Calculated properties

DFT (r2SCAN) gives MgHgO2 (R-3m) an average net Bader charge per Mg atom of 1.76 e, an average net Bader charge per Hg atom of 0.80 e and an average net Bader charge per O atom of -1.28 e.
DFT (r2SCAN) predicts that RbH2BrF8 (C2/m) has a nearest-neighbour bond length d(H–F) of 0.95 Å, a nearest-neighbour bond length d(Br–F) of 1.87 Å and a nearest-neighbour bond length d(Rb–F) of 2.90 Å.
DFT (r2SCAN) predicts that Ba1 Ge2 N2 O2 (Pbcn) has an average Bader volume of Ba of 24.1 Å^3, an average Bader volume of Ge of 8.4 Å^3, an average Bader volume of O of 16.1 Å^3 and an average Bader volume of N of 14.8 Å^3.
r2SCAN+rVV10 gives Se1 Sn1 Te2 (Cmcm) an optical reflectivity R at 450 nm of 57 %, an optical reflectivity R at 550 nm of 54 %, an optical reflectivity R at 633 nm of 50 % and an optical reflectivity R at 650 nm of 51 %.
r2SCAN+rVV10 gives Br2 K1 Tl1 (P4/mmm) a nearest-neighbour bond length d(K–Br) of 3.28 Å and a nearest-neighbour bond length d(Tl–Br) of 3.28 Å.
r2SCAN+rVV10 gives Ba2 Ga1 Li1 S4 (P2_1/m) a Ba 5p orbital occupancy per atom of 6.0, a DOS-weighted average of E − E_VBM over occupied Ba 5p states of -11.96 eV, a Ga 4s orbital occupancy per atom of 0.9, a DOS-weighted average of E − E_VBM over occupied Ga 4s states of -7.63 eV, a Ga 4p orbital occupancy per atom of 1.8 and a S 3p orbital occupancy per atom of 5.2.
r2SCAN shifted to the HSE06 gap predicts that Gd2 O9 W2 (P2_1/c) has a principal refractive index at 589 nm (axis inclined 43° to c) of 2.19, an index of refraction for b-polarized light (589 nm) of 2.23 and a n (λ = 589 nm, E at 25° to a) of 2.31.
DFT (r2SCAN) gives Ag1 Ca2 Zn16 (R3m) an Ag-site Vzz of 3.31 ×10²¹ V/m² and an asymmetry parameter of the electric field gradient at Ag of 0.00.
DFT (r2SCAN) predicts that Na2 Pa1 S6 Sc2 (C2/m) has a valence-band hole effective mass at an angle of 7° to a of 15 m_0 and a hole effective mass along [010] of 29 m_0.
r2SCAN+rVV10 gives Ga2 S4 Zn1 (R-3m) an energy spacing of the two uppermost valence bands of 0.05 eV.
DFT (r2SCAN) gives Ga1 Mg1 Zr1 (I4/mmm) a Mg-site Vzz of -0.80 ×10²¹ V/m², an asymmetry parameter of the electric field gradient at Mg of 0.90, a Mg NQCC (absolute value) of 3.87 MHz, a highest nuclear quadrupole resonance frequency of magnesium of 1.04 MHz, a Zr-site Vzz of 2.46 ×10²¹ V/m² and an asymmetry parameter of the electric field gradient at Zr of 0.00.
r2SCAN+rVV10 predicts that KZnAs (P63/mmc) has a compression modulus of 38 GPa.
DFT (r2SCAN) gives Pd1 Pt1 Sc1 Y1 (Amm2) an Im ε_inter at ħω = 3 eV of 11 and an Im ε_inter at ħω = 5 eV of 8.2.
DFT (r2SCAN) gives Ga3 N3 Ti4 Y2 (C2/c) an Y-site Vzz of 3.60 ×10²¹ V/m² and an asymmetry parameter of the electric field gradient at Y of 0.41.
hybrid DFT (HSE06) predicts that Bi2 Ni1 O8 Pt1 (P2/m) has a maximum absolute local magnetic moment on Ni (atomic-sphere integration) of 1.68 Bohr magnetons.
r2SCAN+rVV10 gives Cl1 La1 Se1 (Pnma) an electron DOS effective mass of 0.65 m_0, an effective density of states at the conduction band edge at 300 K of 1.3e+19 per cm³, an energy separation to the next conduction band of 0.68 eV, an effective mass of a hole (m*h) of 0.94 m_0, a mh* (DOS) of 1.1 m_0 and a valence-band effective DOS at 300 K of 3e+19 per cm³.